{"compound": "InBP2", "space_group": "R3m", "system": "(11-20) surface, 7.3 Å film", "method": "r2SCAN", "mean nearest-neighbour distance [Å]": 2.087, "vertical distance between the film's topmost and bottommost nuclei [Å]": 6.545, "smallest interatomic separation [Å]": 1.920}
{"compound": "L11 NiCu (11-20)", "system": "4.9 Å film", "method": "PBEsol", "mean nearest-neighbour distance [Å]": 2.393, "vertical distance between the film's topmost and bottommost nuclei [Å]": 3.646, "smallest interatomic separation [Å]": 2.369}
{"compound": "GeBi2I2", "space_group": "R-3m", "system": "sheet, 2 layers", "method": "PBE+D3(BJ)", "mean nearest-neighbour distance [Å]": 3.059, "thickness excluding van der Waals radii [Å]": 17.84, "mean interlayer spacing ⟨d⟩ [Å]": 10.51}
{"compound": "monoclinic Ni2Cu3 (001)", "space_group": "C2/m, no. 12", "system": "8.0 Å film", "method": "PBE", "mean nearest-neighbour distance [Å]": 2.447, "vertical distance between the film's topmost and bottommost nuclei [Å]": 6.951, "smallest interatomic separation [Å]": 2.411}
{"compound": "cubic IrO2 (110)", "space_group": "Pa-3, no. 205", "system": "5.2 Å film", "method": "PBEsol", "remark": "doubtful: the cells may differ in a second way, such as a distortion that only some of them made, so their differences needn't come from the stated change", "mean nearest-neighbour distance [Å]": 1.918, "vertical distance between the film's topmost and bottommost nuclei [Å]": 4.703, "smallest interatomic separation [Å]": 1.844}
{"compound": "rutile GeO2 (100)", "space_group": "P42/mnm, no. 136", "system": "6.7 Å film", "method": "PBE", "mean nearest-neighbour distance [Å]": 1.872, "vertical distance between the film's topmost and bottommost nuclei [Å]": 6.448, "smallest interatomic separation [Å]": 1.845}
{"compound": "TiRuNiGa", "space_group": "P4mm", "system": "(110) surface, 4.3 Å film", "method": "PBEsol", "mean nearest-neighbour distance [Å]": 2.449, "vertical distance between the film's topmost and bottommost nuclei [Å]": 2.626, "smallest interatomic separation [Å]": 2.424}
{"compound": "SnO2", "space_group": "P42/nmc", "system": "(100) surface, 7.2 Å film", "method": "PBE", "mean nearest-neighbour distance [Å]": 2.083, "vertical distance between the film's topmost and bottommost nuclei [Å]": 5.720, "smallest interatomic separation [Å]": 2.051}
{"compound": "ZrTiO4", "space_group": "C2/m", "system": "(110) surface, 3.6 Å film", "method": "PBEsol", "mean nearest-neighbour distance [Å]": 1.876, "vertical distance between the film's topmost and bottommost nuclei [Å]": 2.474, "smallest interatomic separation [Å]": 1.761}
{"compound": "PtCu3", "space_group": "P2/m", "system": "(100) surface, 4.2 Å film", "method": "LDA", "mean nearest-neighbour distance [Å]": 2.428, "vertical distance between the film's topmost and bottommost nuclei [Å]": 3.181, "smallest interatomic separation [Å]": 2.403}
{"compound": "cubic CoTi (110)", "space_group": "Pm-3m, no. 221", "system": "12.5 Å film", "method": "PBEsol", "mean nearest-neighbour distance [Å]": 2.479, "vertical distance between the film's topmost and bottommost nuclei [Å]": 10.51, "smallest interatomic separation [Å]": 2.352}
{"compound": "tetragonal Co2Cu (100)", "space_group": "I4/mmm, no. 139", "system": "3.8 Å film", "method": "PBE", "mean nearest-neighbour distance [Å]": 2.350, "vertical distance between the film's topmost and bottommost nuclei [Å]": 2.765, "smallest interatomic separation [Å]": 2.220}
{"compound": "monoclinic Cu2InAlO4 (010)", "space_group": "C2/m, no. 12", "system": "6.2 Å film", "method": "PBE", "mean nearest-neighbour distance [Å]": 1.877, "vertical distance between the film's topmost and bottommost nuclei [Å]": 4.812, "smallest interatomic separation [Å]": 1.773}
{"compound": "trigonal Te (0001)", "space_group": "P3121, no. 152", "system": "10.0 Å film", "method": "r2SCAN", "mean nearest-neighbour distance [Å]": 2.761, "vertical distance between the film's topmost and bottommost nuclei [Å]": 7.034, "smallest interatomic separation [Å]": 2.669}
{"compound": "ferroelectric orthorhombic ZrO2 (100)", "system": "7.9 Å film", "method": "r2SCAN", "mean nearest-neighbour distance [Å]": 2.026, "vertical distance between the film's topmost and bottommost nuclei [Å]": 7.203, "smallest interatomic separation [Å]": 2.020}
{"compound": "Ge2Sc2SeTe4", "space_group": "Cm", "system": "(010) surface, 5.8 Å film", "method": "r2SCAN", "mean nearest-neighbour distance [Å]": 2.695, "vertical distance between the film's topmost and bottommost nuclei [Å]": 3.666, "smallest interatomic separation [Å]": 2.552}